Simulation summary

According to r2SCAN, Co2Cu5Al in R-3m (-0.75% uniaxial strain along [0001]) has a D(E) averaged from about 0.2 eV below to about 0.2 eV above EF of 0.457 states/eV per atom, a DOS spin polarization near EF of -37.36 % and a maximum local spin moment of 1.926 μB.
According to HSE06, Pb3Ag7 in C2/m has a D(E) averaged from about 0.2 eV below to about 0.2 eV above EF of 0.294 states/eV per atom.
According to v2-sregTM, Mg2FeIr4Ge3 in P-4m2 has a D(E) averaged from about 0.2 eV below to about 0.2 eV above EF of 0.435 states/eV per atom, a DOS spin polarization near EF of -6.44 % and a maximum local spin moment of 2.831 μB.
According to LDA, Ge2Sn3C3 in Pm (uniaxial strain ∥ [100]: +1.5%) has a D(E) averaged from about 0.2 eV below to about 0.2 eV above EF of 0.060 states/eV per atom.